Simulation summary

CaCdOS (P6₃mc, no. 186)
functional: PBEsol
B_0: 71 GPa

ordered Mg₀.₂₅Hg₀.₇₅S (I-42m, no. 121)
functional: r2SCAN
mass density: 6.233 g/cm3
average nearest-neighbor distance: 2.495 Å
lattice parameter a: 5.859 Å
c: 11.71 Å
mean bond length between the Mg site and its 4 nearest neighbours: 2.452 Å

AgGeP (R3m, no. 160)
functional: RPA@r2SCAN
ΔH_f: 0.2 eV/atom

ordered Zr₀.₅Ti₀.₅PdCuAl (P-4m2, no. 115)
functional: WC
electronic density of states near the Fermi level (within about 0.2 eV): 0.471 states/eV per atom